Simulation summary

Q: What does r2SCAN+D3(BJ) give for a 2D sheet of CdI2 (P-3m1) (3L)?
A: The electron effective mass m* is 0.45 m_0.

Task: estimate the GLLB-SC result for Mg2CdZn3S6 (P31m).
Answer: electron effective mass m* 0.23 m_0

Task: estimate the DFT (r2SCAN) result for BiSbSi2O7 (C2).
Answer: electron effective mass m* 0.70 m_0

Q: What does DFT (PBEsol) give for Tl2HfBr2I4 (C2/m)?
A: The electron effective mass m* is 0.94 m_0.

Q: What does rSCAN give for ScInSi2O7 (Imma)?
A: The electron effective mass m* is 0.50 m_0.

Task: estimate the DFT (r2SCAN) result for Al2MnWO8 (Cmmm).
Answer: electron effective mass m* 0.62 m_0

Q: What does PBEsol+D3(BJ) give for MgCdSe2 (I-42d)?
A: The electron effective mass m* is 0.14 m_0.

Task: estimate the WC result for Al2GeO5 (Cmcm).
Answer: electron effective mass m* 0.44 m_0

Q: What does r2SCAN+D3(BJ) give for Mo4S5Se2Te (Pm) (remark: doubtful)?
A: The electron effective mass m* is 0.69 m_0.

Task: estimate the hybrid DFT (HSE06) result for ScAsS4 (I-4).
Answer: electron effective mass m* 0.81 m_0

Task: estimate the r2SCAN+rVV10 result for a 2D sheet of Ga2SeS (Pm) (1L nanosheet) (remark: doubtful).
Answer: electron effective mass m* 0.45 m_0

Q: What does LDA (VWN) give for a 2D sheet of MgBrAt (C2/m) (2L)?
A: The electron effective mass m* is 0.22 m_0.

Task: estimate the GLLB-SC result for a sheet of ZrTeS4 (C2/m) (2 layers).
Answer: electron effective mass m* 0.35 m_0

Task: estimate the optB88-vdW result for a 2D sheet of AlCl3 (R-3) (1L nanosheet) (remark: doubtful).
Answer: electron effective mass m* 1.80 m_0

Q: What does DFT (r2SCAN) give for Cs3K2RbS6 (Imm2)?
A: The electron effective mass m* is 0.71 m_0.

Task: estimate the r2SCAN+D4 result for AlGa2Si3P3 (Cm) (remark: doubtful).
Answer: electron effective mass m* 0.34 m_0